DFT results

DFT (r2SCAN) predicts that a neutral Sc-site vacancy (V_{Sc}) (14-fold site) in intermetallic Sc4Rh2PtGa (space group R-3m) (32-atom cell, μi = μi(pure element)) has a formation energy E_f of 1.90 eV.
DFT (PBEsol) predicts that a neutral Pd vacancy (site 3 of 5) in Pd7Ag5 (space group Pmm2) (36-atom cell, Pd-rich) has a formation energy E_f of 1.55 eV.